[ωB97X-D3(BJ)] gaseous TaF4(OiPr), name: tetrafluoro(isopropoxo)tantalum: Hirshfeld charge on the Ta atom = 0.96 e, least positive Hirshfeld charge on one F atom = -0.25 e, most positive Hirshfeld charge on one F atom = -0.23 e, Hirshfeld charge on the isopropoxo ligand = 0.01 e
[ωB97X-D3(BJ)] gaseous TaHF4, name: tetrafluorohydridotantalum: Hirshfeld charge on the Ta atom = 0.93 e, Hirshfeld charge on the H atom = -0.09 e, least positive Hirshfeld charge on one F atom = -0.22 e, most positive Hirshfeld charge on one F atom = -0.20 e
[ωB97X-D3(BJ)] gaseous TaCl4(NSi2H6)⁺, doublet, cation of: tetrachloro(disilylamido)tantalum: Hirshfeld charge on the Ta atom = 0.64 e, least positive Hirshfeld charge on one Cl atom = -0.03 e, most positive Hirshfeld charge on one Cl atom = 0.02 e, Hirshfeld charge on the disilylamido ligand = 0.43 e, Hirshfeld spin population on the Ta atom = -0.01, lowest Hirshfeld spin population on one Cl atom = -0.01
[ωB97X-D3(BJ)] gaseous TaHCl⁻, triplet, anion of: chlorohydridotantalum (remark: a ground state's spin is unsure): Hirshfeld charge on the Ta atom = -0.36 e, Hirshfeld charge on the H atom = -0.25 e, Hirshfeld charge on the Cl atom = -0.38 e, Hirshfeld spin population on the Ta atom = 1.95, Hirshfeld spin population on the H atom = 0.01, Hirshfeld spin population on the Cl atom = 0.03
[ωB97X-D3(BJ)] gaseous TaCl4(NEt2)⁻, doublet, anion of: tetrachloro(diethylamido)tantalum: Hirshfeld charge on the Ta atom = 0.47 e, least positive Hirshfeld charge on one Cl atom = -0.32 e, most positive Hirshfeld charge on one Cl atom = -0.28 e, Hirshfeld charge on the diethylamido ligand = -0.28 e, Hirshfeld spin population on the Ta atom = 0.79, lowest Hirshfeld spin population on one Cl atom = 0.01
[ωB97X-D3(BJ)] gaseous TaO(OMe)3, name: trimethoxooxotantalum: Hirshfeld charge on the Ta atom = 0.88 e, Hirshfeld charge on the lone O on the central Ta = -0.44 e, Hirshfeld charge on each methoxo ligand = -0.15 e
[ωB97X-D3(BJ)] gaseous Ta(OMe)5⁺, doublet, cation of: pentamethoxotantalum: Hirshfeld charge on the Ta atom = 0.93 e, least positive Hirshfeld charge on one methoxo ligand = -0.07 e, most positive Hirshfeld charge on one methoxo ligand = 0.25 e, Hirshfeld spin population on the Ta atom = 0.01, lowest Hirshfeld spin population on one methoxo ligand = 0.00, highest Hirshfeld spin population on one methoxo ligand = 0.96
[ωB97X-D3(BJ)] gaseous Ta(NtBu)(NMe2)⁺, doublet, cation of: (tert-butylimido)(dimethylamido)tantalum: Hirshfeld charge on the Ta atom = 0.85 e, Hirshfeld charge on the tert-butylimido ligand = -0.03 e, Hirshfeld charge on the dimethylamido ligand = 0.18 e, Hirshfeld spin population on the Ta atom = 1.01, Hirshfeld spin population on the tert-butylimido ligand = -0.02, Hirshfeld spin population on the dimethylamido ligand = 0.00
[ωB97X-D3(BJ)] gaseous TaCl4(NEt2), name: tetrachloro(diethylamido)tantalum: Hirshfeld charge on the Ta atom = 0.63 e, least positive Hirshfeld charge on one Cl atom = -0.19 e, most positive Hirshfeld charge on one Cl atom = -0.17 e, Hirshfeld charge on the diethylamido ligand = 0.09 e
[ωB97X-D3(BJ)] gaseous TaMeCl4⁺, doublet, cation of: tetrachloro(methyl)tantalum: Hirshfeld charge on the Ta atom = 0.70 e, Hirshfeld charge on the methyl ligand = 0.17 e, Hirshfeld charge on each Cl atom = 0.04 e, Hirshfeld spin population on the Ta atom = 0.12, Hirshfeld spin population on the methyl ligand = 0.75, Hirshfeld spin population on each Cl atom = 0.03
[ωB97X-D3(BJ)] gaseous TaHF3, name: trifluorohydridotantalum: Hirshfeld charge on the Ta atom = 0.80 e, Hirshfeld charge on the H atom = -0.12 e, least positive Hirshfeld charge on one F atom = -0.23 e, most positive Hirshfeld charge on one F atom = -0.22 e, Hirshfeld spin population on the Ta atom = 0.88, Hirshfeld spin population on the H atom = 0.02
[ωB97X-D3(BJ)] gaseous TaCl3(OH)⁺, singlet, cation of: trichloro(hydroxo)tantalum: Hirshfeld charge on the Ta atom = 0.86 e, Hirshfeld charge on each Cl atom = 0.04 e, Hirshfeld charge on the hydroxo ligand = 0.03 e